| Crystal | Functional | Acceptor binding energy [eV] | log₁₀ of the concentration of compensating charges in cm⁻³ |
|---|---|---|---|
| sodium-doped Cu₂O with a dopant concentration of 10^16 cm⁻³, grown at 640 °C and anion share 0.8 | r2SCAN | 0.145 | 14.12 |